Calculated properties

Compound; System; Functional; Remark; Result
amorphous In-Ga-Zn oxide (In:Ga:Zn = 2:1:2); "O atom (neighbours In at 2.02 Å (which has 5 O), In at 2.16 Å (5 O), In at 2.24 Å (4 O); 3.88 Å from the defect) at an O vacancy holding one H (charge -1; as H on metal; the missing O was bonded to 3 In and 1 Ga; nearest metals Ga at 1.8 Å, In at 2.2 Å, In at 2.4 Å, In at 2.5 Å and Ga at 3.4 Å)"; r2SCAN meta-GGA; "such values missed their lab check; a learned potential made the glass; it may ionize in a larger cell; metals trap two of the electrons, and in HSE06 such forms are almost never as stable as charge +1"; "C_Q (e²qQ/h) of ¹⁷O -2.68 MHz; electric-field-gradient (EFG) asymmetry η 0.75"
amorphous Ga-Zn-O with Ga:Zn = 5:1; "O atom (bonded to 3 Ga; 2.68 Å from the defect) at an O vacancy (charge 0; the missing O was bonded to 3 Ga; nearest metals Ga at 1.3 Å, Ga at 1.4 Å, Ga at 3.0 Å, Ga at 3.2 Å and Ga at 3.5 Å)"; LAK on r2SCAN geometries; "such values missed their lab check; a learned potential made the glass; includes a lasting rearrangement of the glass"; C_Q (e²qQ/h) of ¹⁷O 5.74 MHz
amorphous Ga-Zn-O with Ga:Zn = 2:1; "O atom (bonded to 2 Ga and 1 Zn; 3.35 Å from the defect) at an O vacancy (charge 0; the missing O was bonded to 2 Ga and 1 Zn; nearest metals Zn at 1.6 Å, Ga at 1.7 Å, Ga at 2.4 Å, Ga at 3.1 Å and Ga at 3.2 Å)"; HSE06 on r2SCAN geometries; "such values missed their lab check; a learned potential made the glass; the sign means little, as η is near 1"; C_Q (e²qQ/h) of ¹⁷O 5.28 MHz
amorphous In-Zn-O with In:Zn = 1:3; "O atom (bonded to 3 In and 1 Zn; 3.01 Å from the defect) at an O vacancy (charge +2; the missing O was bonded to 2 In and 2 Zn; nearest metals Zn at 2.3 Å, Zn at 2.4 Å, In at 2.5 Å, In at 2.6 Å and Zn at 2.9 Å)"; LAK on r2SCAN geometries; "such values missed their lab check; a learned potential made the glass"; C_Q (e²qQ/h) of ¹⁷O 2.35 MHz
a-In–Ga–Zn–O with cation ratio In:Ga:Zn = 1:2:1; "O atom (bonded to 1 In, 1 Ga and 2 Zn; 2.68 Å from the defect) at an O vacancy with one H 3.5 Å away (charge -1; as H on metal; the missing O was bonded to 1 In and 2 Ga; the metals nearest to the vacant site are In at 1.5 Å, Ga at 1.7 Å, In at 2.6 Å, Ga at 2.9 Å and Ga at 3.2 Å)"; r2SCAN meta-GGA; "such values missed their lab check; a learned potential made the glass; metals trap two of the electrons, and in HSE06 such forms are almost never as stable as charge +1"; "C_Q (e²qQ/h) of ¹⁷O 2.46 MHz; electric-field-gradient (EFG) asymmetry η 0.89"
a-In–Ga–Zn–O with cation ratio In:Ga:Zn = 1:4:1; "O atom (bonded to 2 In, 1 Ga and 1 Zn; to 2 In and 1 Ga without the defect; 2.63 Å from the defect) at interstitial H (charge -1; as a hydroxyl; nearest metals Ga at 2.4 Å, Zn at 2.5 Å, Ga at 2.8 Å, In at 2.8 Å and Zn at 3.0 Å)"; HSE06 on r2SCAN geometries; "such values missed their lab check; a learned potential made the glass; metals trap two of the electrons, and in HSE06 such forms are almost never as stable as charge +1"; C_Q (e²qQ/h) of ¹⁷O 4.55 MHz
amorphous In-Zn-O with In:Zn = 5:1; "O atom (bonded to 4 In; 3.45 Å from the defect) at an O vacancy holding one H (charge +1; as H on metal; the missing O was bonded to 3 In; nearest metals In at 1.9 Å, In at 2.0 Å, In at 2.1 Å, Zn at 3.5 Å and In at 3.5 Å)"; LAK on r2SCAN geometries; "such values missed their lab check; a learned potential made the glass"; C_Q (e²qQ/h) of ¹⁷O 3.07 MHz
amorphous In-Ga-O with In:Ga = 1:1; "O atom (bonded to 2 In and 1 Ga; 2.68 Å from the defect) at an O vacancy holding one H (charge +1; as H on metal; the missing O was bonded to 3 In and 1 Ga; nearest metals Ga at 1.9 Å, In at 2.3 Å, In at 2.6 Å, In at 2.7 Å and Ga at 3.6 Å)"; r2SCAN meta-GGA; "such values missed their lab check; a learned potential made the glass"; "C_Q (e²qQ/h) of ¹⁷O 5.24 MHz; electric-field-gradient (EFG) asymmetry η 0.56"
amorphous In-Ga-Zn oxide (In:Ga:Zn = 2:3:1); O atom (bonded to 1 In and 2 Ga at 1.86 to 2.30 Å), defect-free, quenched sample 5; r2SCAN with semicore states; "such values missed their lab check; a learned potential made the glass"; C_Q (e²qQ/h) of ¹⁷O 5.84 MHz
amorphous In-Ga-O with In:Ga = 1:2; "O atom (bonded to 3 Ga; 2.96 Å from the defect) at an O vacancy holding one H (charge +1; as H on metal; the missing O was bonded to 1 In and 2 Ga; nearest metals Ga at 1.7 Å, In at 2.2 Å, Ga at 2.4 Å, In at 3.2 Å and Ga at 3.6 Å)"; HSE06 on r2SCAN geometries; "such values missed their lab check; a learned potential made the glass"; C_Q (e²qQ/h) of ¹⁷O 5.62 MHz
a-InGaZnO4 cooled at a rate of 3 × 10¹² K/s; "O atom (bonded to 1 In and 2 Ga; 3.63 Å from the defect) at an O vacancy with one H 2.4 Å away (charge -1; as H on metal; the missing O was bonded to 2 Ga and 1 Zn; the metals nearest to the vacant site are Zn at 1.4 Å, Ga at 1.4 Å, Ga at 2.0 Å, Zn at 3.4 Å and Zn at 3.7 Å)"; r2SCAN meta-GGA; "such values missed their lab check; a learned potential made the glass; it may ionize in a larger cell; metals trap two of the electrons, and in HSE06 such forms are almost never as stable as charge +1"; "C_Q (e²qQ/h) of ¹⁷O 5.25 MHz; electric-field-gradient (EFG) asymmetry η 0.45"
amorphous In-Ga-Zn oxide (In:Ga:Zn = 5:1:6); "O atom (bonded to 3 In and 1 Zn; 3.84 Å from the defect) at an O vacancy with one H 3.3 Å away (charge -1; as H on metal; the missing O was bonded to 2 In and 2 Zn; the metals nearest to the vacant site are In at 1.6 Å, Zn at 1.8 Å, Zn at 2.0 Å, Zn at 2.3 Å and Zn at 3.6 Å)"; HSE06 on r2SCAN geometries; "such values missed their lab check; a learned potential made the glass; it may ionize in a larger cell; metals trap two of the electrons, and in HSE06 such forms are almost never as stable as charge +1"; C_Q (e²qQ/h) of ¹⁷O 2.20 MHz